r2SCAN meta-GGA predicts that BaCu2Sn2 in P4/nmm has a plasma frequency of 5.02 eV, a root-mean-square Fermi velocity of 7.11 ×10⁵ m/s, a ρ0λ product of 14.2 ×10⁻¹⁶ Ω m², a plasma frequency along the direction where it is lowest of 3.73 eV, a maximum plasma frequency of 5.55 eV and a resistivity scaling figure of merit ρλ for the best axis of 11.7 ×10⁻¹⁶ Ω m².
r2SCAN meta-GGA predicts that Na3Ag3HgCl8 in R-3m has an electron band mass of 0.60 mₑ.
r2SCAN meta-GGA gives Sr3PtAg in Cmmm an optical absorption per unit volume of a small spherical particle in water between 400 and 700 nm of 39 μm²/μm³ and an optical absorption per unit volume of a small spherical particle in water between 700 and 1350 nm of 8.0 μm²/μm³.
r2SCAN meta-GGA predicts that Y2ZnGa in P4/mmm has a spectral width of the hyperbolic regime of 0.00 eV and an average interband ε₂ between 800 and 2500 nm of 20.
r2SCAN meta-GGA gives Ba3Ag2Ga9 in Immm a principal component of the electric field gradient at the silver site of -2.27 ×10²¹ V/m² and an asymmetry parameter of the electric field gradient at Ag of 0.44.
r2SCAN meta-GGA gives NaHgPO4 in Cmcm an electron band mass of 0.37 mₑ.
r2SCAN+rVV10 gives C6H7BrO4 in P-1 a principal component of the electric field gradient at the bromine site of 77.3 ×10²¹ V/m², an asymmetry parameter of the electric field gradient at Br of 0.06, a Br quadrupolar coupling constant CQ (absolute value) of 577 MHz and a highest nuclear quadrupole resonance frequency of bromine of 289 MHz.
r2SCAN+rVV10 shifted to the HSE06 gap gives C26H30N4O9 in C2 an energy at which direct absorption first reaches 1 per micrometre of 3.71 eV, a computed energy difference ΔE (absorption onset minus band gap) of 0.01 eV, an energy at which direct absorption first reaches 10 per micrometre of 4.04 eV, a direct absorption coefficient at 589 nm of 0.00 per μm and a theoretical maximum power conversion efficiency of a 0.5 μm thick solar cell from direct absorption of 0.5 %.
r2SCAN+U predicts that CaCu3Ga2Ru2O12 in C2/m has a per-atom electron population of the occupied Cu(3d) states of 9.2, a DOS-weighted average of E − E_VBM over occupied Cu 3d states of -3.71 eV, a per-atom electron population of the occupied Ga(4s) states of 0.5, a DOS-weighted average of E − E_VBM over occupied Ga 4s states of -6.77 eV, a per-atom electron population of the occupied Ga(4p) states of 0.7 and a DOS-weighted average of E − E_VBM over occupied Ga 4p states of -4.80 eV.
r2SCAN meta-GGA gives LaNiSi in P213 a Ni quadrupolar coupling constant CQ (absolute value) of 8.84 MHz, a highest nuclear quadrupole resonance frequency of nickel of 4.42 MHz, a principal component of the electric field gradient at the silicon site of 2.57 ×10²¹ V/m² and an asymmetry parameter of the electric field gradient at Si of 0.00.
r2SCAN meta-GGA gives Mg6In2Sn in P42/mnm an imaginary part of the dielectric constant due to interband transitions at 3 eV of 5.4 and an imaginary part of the dielectric constant due to interband transitions at 5 eV of 1.3.
r2SCAN+rVV10 predicts that Pd3As2S8 in P-3m1 has an energy above hull (E_hull) of 91 meV/atom, an E_coh of 3.60 eV atom⁻¹ and a density of 3.93 g/cm3.
r2SCAN meta-GGA predicts that Ti5NbAl4 in P4/mmm has an imaginary part of the dielectric constant due to interband transitions at 0.5 eV of 43, an imaginary part of the dielectric constant due to interband transitions at 0.75 eV of 46, an imaginary part of the dielectric constant due to interband transitions at 1 eV of 44, an imaginary part of the dielectric constant due to interband transitions at 1.25 eV of 38, an imaginary part of the dielectric constant due to interband transitions at 1.5 eV of 31 and an imaginary part of the dielectric constant due to interband transitions at 2 eV of 24.
r2SCAN meta-GGA gives BaMg6In4 in P-6m2 a DOS at the Fermi level of 0.29 per eV per atom.
r2SCAN meta-GGA gives Mn2Co in Imma a second-order elastic constant C44 of 71.0 GPa, a second-order elastic constant C55 of 123 GPa and a second-order elastic constant C66 of 128 GPa.
r2SCAN meta-GGA predicts that ScTiB4 in Immm has a per-atom electron population of the occupied Sc(3d) states of 1.9, a DOS-weighted average of E − EF over occupied Sc 3d states of -2.91 eV, a per-atom electron population of the occupied Ti(3d) states of 2.8, a DOS-weighted average of E − EF over occupied Ti 3d states of -2.29 eV, a per-atom electron population of the occupied B(2p) states of 2.6 and a DOS-weighted average of E − EF over occupied B 2p states of -4.07 eV.
r2SCAN meta-GGA predicts that Cu2InTeS2 in Cc has a ΔEf of -0.43 eV atom⁻¹.
r2SCAN+rVV10 predicts that C28H24CoN4O10 in P-1 has a G-modulus of 9.6 GPa, a Young's modulus E of 25.0 GPa, a Poisson's coefficient ν of 0.30, a density of 1.71 g/cm3, a bulk modulus B of 15.9 GPa and an AU of 4.6.
r2SCAN meta-GGA predicts that CaZn5Al2 in Immm has a spectral width of the hyperbolic regime of 0.00 eV and an average interband ε₂ between 800 and 2500 nm of 40.
r2SCAN+U shifted to the HSE06 gap gives RbWO(P2O7) in P21/c a RI at 589 nm (along b) of 1.70, a refractive index n at 11° from [100] (λ = 589 nm) of 1.70 and a principal refractive index at 589 nm (axis inclined 12° to c) of 1.80.
r2SCAN meta-GGA predicts that Hf5ZrIn6 in Immm has an imaginary part of the dielectric constant due to interband transitions at 3 eV of 16 and an imaginary part of the dielectric constant due to interband transitions at 5 eV of 12.
r2SCAN meta-GGA gives TiRh6Ge in P4/mmm an imaginary part of the dielectric constant due to interband transitions at 0.5 eV of 59, an imaginary part of the dielectric constant due to interband transitions at 0.75 eV of 53, an imaginary part of the dielectric constant due to interband transitions at 1 eV of 59, an imaginary part of the dielectric constant due to interband transitions at 1.25 eV of 51, an imaginary part of the dielectric constant due to interband transitions at 1.5 eV of 48 and an imaginary part of the dielectric constant due to interband transitions at 2 eV of 47.
r2SCAN+rVV10 gives the 193Ir Mössbauer spectrum of Ba8IrCu2 in C2/m an iridium isomer shift referenced to metallic iridium of 3.35 mm/s.
r2SCAN meta-GGA gives Ca2Zn5Ga3 in Ibam a bulk modulus B0 of 66 GPa.